Computed values

DFT (r2SCAN) predicts that SnIn₃Au₄Ba₂ (space group P-4m2) has a field gradient Vzz (Ba) of 1.56 ×10²¹ V/m², a field gradient's asymmetry (Ba) of 0.72, a quadrupole coupling size (Ba) of 8.90 MHz, a highest NQR line (Ba) of 4.82 MHz, a field gradient Vzz (Sn) of -10.5 ×10²¹ V/m² and a field gradient's asymmetry (Sn) of 0.00. r²SCAN+rVV10 gives Cs2CoFeS4 (space group Fddd) a field gradient Vzz (Cs) of -3.69 ×10²¹ V/m², a field gradient's asymmetry (Cs) of 0.99, a quadrupole coupling size (Cs) of 0.306 MHz, a highest NQR line (Cs) of 0.059 MHz, a field gradient Vzz (Co) of 10.5 ×10²¹ V/m² and a field gradient's asymmetry (Co) of 0.45. DFT (r2SCAN) predicts that Ta2W4Mo (space group R-3m) has a field gradient Vzz (Mo) of -1.51 ×10²¹ V/m², a field gradient's asymmetry (Mo) of 0.00, a quadrupole coupling size (Mo) of 0.803 MHz and a highest NQR line (Mo) of 0.241 MHz. r²SCAN+rVV10 predicts that MoO2Br2 (space group Cc) has a field gradient Vzz (Mo) of 7.49 ×10²¹ V/m², a field gradient's asymmetry (Mo) of 0.89, a quadrupole coupling size (Mo) of 3.98 MHz and a highest NQR line (Mo) of 1.07 MHz. r²SCAN+rVV10 gives AgSrSCl (space group R-3m) a field gradient Vzz (S) of 0.42 ×10²¹ V/m², a field gradient's asymmetry (S) of 0.00, a quadrupole coupling size (S) of 0.702 MHz, a highest NQR line (S) of 0.351 MHz, a field gradient Vzz (Cl) of -0.90 ×10²¹ V/m² and a field gradient's asymmetry (Cl) of 0.00. DFT (r2SCAN) gives Zn₆ScY₅ (space group Cmmm) a field gradient Vzz (Sc) of -0.56 ×10²¹ V/m², a field gradient's asymmetry (Sc) of 0.60, a quadrupole coupling size (Sc) of 3.01 MHz and a highest NQR line (Sc) of 0.620 MHz. r²SCAN+rVV10 predicts that TiTl₃Sb₃S₈ (space group R-3m) has a field gradient Vzz (Sb) of -1.96 ×10²¹ V/m², a field gradient's asymmetry (Sb) of 0.70, a quadrupole coupling size (Sb) of 25.7 MHz and a highest NQR line (Sb) of 7.16 MHz. r²SCAN+rVV10 gives C₁₀H₁₈CuN₄O₁₄P₄ (space group P-1) a field gradient Vzz (Cu) of -8.23 ×10²¹ V/m², a field gradient's asymmetry (Cu) of 0.05, a quadrupole coupling size (Cu) of 43.8 MHz and a highest NQR line (Cu) of 21.9 MHz. DFT (r2SCAN) gives Nb₃Ti₃Zr (space group P2₁/m) a field gradient Vzz (Zr) of -3.62 ×10²¹ V/m², a field gradient's asymmetry (Zr) of 0.11, a quadrupole coupling size (Zr) of 15.4 MHz and a highest NQR line (Zr) of 4.61 MHz. DFT (r2SCAN) gives W₂Ta₈Ti (space group C2/m) a field gradient Vzz (Ti) of -0.39 ×10²¹ V/m², a field gradient's asymmetry (Ti) of 0.70, a quadrupole coupling size (Ti) of 2.30 MHz, a highest NQR line (Ti) of 0.468 MHz, a field gradient Vzz (W) of -2.77 ×10²¹ V/m² and a field gradient's asymmetry (W) of 0.04. DFT (r2SCAN) gives PdRh₃La₂P₄ (space group P-4m2) a field gradient Vzz (La) of -1.60 ×10²¹ V/m², a field gradient's asymmetry (La) of 0.98, a quadrupole coupling size (La) of 7.97 MHz and a highest NQR line (La) of 1.53 MHz. r²SCAN+rVV10 gives ordered Mg₀.₅Cd₀.₅SnP₂ (space group I-4) a field gradient Vzz (P) of -7.55 ×10²¹ V/m² and a field gradient's asymmetry (P) of 0.71.